With HSEsol, we obtain for ordered W$_{0.75}$Mo$_{0.25}$S$_{1.25}$Te$_{0.25}$Se$_{0.5}$ (space group Pm, no. 6) (remark: doubtful: it includes the strain energy of another functional's geometry) an energy of mixing from W3MoS5Se3 and W3MoS5Te3 in the Pm structure of 1.384 meV/atom.